Computed values

AM05 gives a (001)-oriented film of YFe$_4$Sn$_6$ intermetallic (~9 Å thick, indexed on the ordered crystal's axes, outermost Sn replaced by Pb) a mean density of states in a window of roughly ±0.2 eV centred on E$_F$ of 0.831 states/eV per atom, a near-E$_F$ spin polarization of -31.83 % and a maximum atom-resolved spin moment of 1.958 μ_B.
PBEsol+DMFT predicts that the (010) surface of monoclinic La$_2$CoMnO$_6$ (10.8 Å slab) has a largest local d moment surviving at long times in the paramagnet of 2.958 μ_B and an instantaneous d-shell moment (maximum over sites) of 3.150 μ_B.
DFT-PBEsol predicts that manganese cobalt oxide (MnCoO$_4$) (Imma) has a mean density of states in a window of roughly ±0.4 eV centred on E$_F$ of 0.676 states/eV per atom, a near-E$_F$ spin polarization of -31.28 % and a maximum atom-resolved spin moment of 2.495 μ_B.
DFT-r2SCAN gives the (110) surface of NiAu$_4$Cu$_5$ intermetallic (P4/mmm) (4.1 Å slab) a mean NN distance of 2.527 Å, a z$_{max}$ − z$_{min}$ of the slab's atomic positions of 2.138 Å and a shortest interatomic distance of 2.349 Å.